First-principles data

TaAuAl intermetallic (P4/nmm) was studied in PET-OMat-S (machine-learned potential), where its C44 equals 45.90 GPa, its polycrystalline Poisson's ratio ν (Hill average) equals 0.372, its longitudinal sound speed in the polycrystalline material equals 3.830 km s⁻¹, its shear sound speed (polycrystalline) equals 1.730 km s⁻¹ and its elastic Debye temperature θ_D equals 224.2 K.
Within SevenNet-0 (machine-learned potential), SrCu3Ag2 (P6/mmm) is found to have a C44 of 24.93 GPa, a polycrystalline Poisson's ratio ν (Hill average) of 0.340, a longitudinal sound speed in the polycrystalline material of 3.803 km s⁻¹, a shear sound speed (polycrystalline) of 1.873 km s⁻¹ and an elastic Debye temperature θ_D of 235.7 K.
Within SevenNet-l3i5 (machine-learned potential), WRu5Al4 intermetallic (P4/mmm) is found to have a C44 of 62.87 GPa, a polycrystalline Poisson's ratio ν (Hill average) of 0.337, a longitudinal sound speed in the polycrystalline material of 5.203 km s⁻¹, a shear sound speed (polycrystalline) of 2.579 km s⁻¹ and an elastic Debye temperature θ_D of 357.5 K.
Within PET-MAD-S 1.6 (machine-learned potential), Ga7P3As3Sb (R3m) is found to have a C44 of 37.60 GPa, a polycrystalline Poisson's ratio ν (Hill average) of 0.240, an empirically estimated Vickers hardness of 6.303 GPa, a longitudinal sound speed in the polycrystalline material of 4.990 km s⁻¹, a shear sound speed (polycrystalline) of 2.920 km s⁻¹ and an elastic Debye temperature θ_D of 341.6 K.
Ru2YGeSi (I4mm) was studied in HSE, where its C44 equals 68.57 GPa, its polycrystalline Poisson's ratio ν (Hill average) equals 0.273, its longitudinal sound speed in the polycrystalline material equals 5.890 km s⁻¹, its shear sound speed (polycrystalline) equals 3.292 km s⁻¹ and its elastic Debye temperature θ_D equals 425.0 K.
Within PET-OMat-S (machine-learned potential), Ag2HgSnTe4 (silver mercury tin telluride) (I-42m) is found to have a C44 of 18.41 GPa, a polycrystalline Poisson's ratio ν (Hill average) of 0.346, a longitudinal sound speed in the polycrystalline material of 2.896 km s⁻¹, a shear sound speed (polycrystalline) of 1.405 km s⁻¹ and an elastic Debye temperature θ_D of 143.7 K.
Mg3AgZn2 (P4/mmm) was studied in PET-MAD-S 1.6 (machine-learned potential), where its C44 equals 56.32 GPa and its polycrystalline Poisson's ratio ν (Hill average) equals 0.287.
Within SevenNet-l3i5 (machine-learned potential), Mg2Pd intermetallic (I4/mcm) is found to have a C44 of 11.82 GPa, a polycrystalline Poisson's ratio ν (Hill average) of 0.395, a longitudinal sound speed in the polycrystalline material of 4.158 km s⁻¹, a shear sound speed (polycrystalline) of 1.732 km s⁻¹ and an elastic Debye temperature θ_D of 217.9 K.
Within rVV10, Bi2Sb2S3Te3 (R-3m) is found to have a C44 of 23.34 GPa and a polycrystalline Poisson's ratio ν (Hill average) of 0.263.
Within SevenNet-0 (machine-learned potential), InRbC2O6 (R-3) is found to have a C44 of 12.23 GPa, a polycrystalline Poisson's ratio ν (Hill average) of 0.298, a longitudinal sound speed in the polycrystalline material of 4.123 km s⁻¹, a shear sound speed (polycrystalline) of 2.212 km s⁻¹ and an elastic Debye temperature θ_D of 298.8 K.
In3PAsSb (P3m1) was studied in GGA-PBEsol, where its C44 equals 21.78 GPa, its polycrystalline Poisson's ratio ν (Hill average) equals 0.300, its empirically estimated Vickers hardness equals 3.677 GPa, its longitudinal sound speed in the polycrystalline material equals 3.973 km s⁻¹, its shear sound speed (polycrystalline) equals 2.122 km s⁻¹ and its elastic Debye temperature θ_D equals 229.0 K.
LiTlTiF6 (lithium thallium titanium fluoride) (P312) was studied in PET-OMat-S (machine-learned potential), where its C44 equals 10.60 GPa, its polycrystalline Poisson's ratio ν (Hill average) equals 0.321, its longitudinal sound speed in the polycrystalline material equals 3.138 km s⁻¹, its shear sound speed (polycrystalline) equals 1.611 km s⁻¹ and its elastic Debye temperature θ_D equals 210.6 K.
Within HSE, Ni2AuSn intermetallic (Fm-3m) is found to have a C44 of 67.75 GPa and a polycrystalline Poisson's ratio ν (Hill average) of 0.407.
RbOsF6 (rubidium osmium fluoride) (R-3m) was studied in HSE12, where its C44 equals 4.64 GPa, its max. atomic spin moment m_s equals 1.748 μB, its polycrystalline Poisson's ratio ν (Hill average) equals 0.303, its longitudinal sound speed in the polycrystalline material equals 2.158 km s⁻¹, its shear sound speed (polycrystalline) equals 1.147 km s⁻¹ and its elastic Debye temperature θ_D equals 146.8 K.
Ta3Mn (P4/mmm) was studied in PET-OMAD-S (machine-learned potential), where its C44 equals 45.89 GPa, its polycrystalline Poisson's ratio ν (Hill average) equals 0.378, its longitudinal sound speed in the polycrystalline material equals 4.170 km s⁻¹, its shear sound speed (polycrystalline) equals 1.844 km s⁻¹ and its elastic Debye temperature θ_D equals 246.9 K.
Ba2IrAgC (barium iridium silver carbide) (P4/mmm) was studied in MACE-MPA-0 (machine-learned potential), where its C44 equals 9.37 GPa and its polycrystalline Poisson's ratio ν (Hill average) equals 0.305.